Computed values

formula  symmetry  method  result
YCr(BO3)2  R-3  constrained RPA (on PBEsol's bands without spin)  cRPA Hubbard U for the frontier d bands 4.2 eV; constrained-RPA Hund's rule coupling in the frontier d manifold 0.48 eV; cRPA U/W ratio of the frontier d bands 10.92; ratio (cost of electron transfer between two ions)/(orbital broadening by hopping) 18.16
tetragonal CuHgF4  I4/mcm, No. 140  constrained RPA (on PBEsol's bands without spin)  cRPA Hubbard U for the frontier d bands 3.9 eV; cRPA U/W ratio of the frontier d bands 8.75; ratio (cost of electron transfer between two ions)/(orbital broadening by hopping) 10.55